First-principles data

[DFT-PBEsol] WCu3 in Pmmn, on the lattice of TiCu3: DOS near EF (about ±0.4 eV) = 0.757 states/eV per atom
[DFT-PBEsol] Ni6InGaN in P4/nmm: DOS near EF (about ±0.4 eV) = 0.625 states/eV per atom, energy relative to the F-43m ordering = -16.56 meV per atom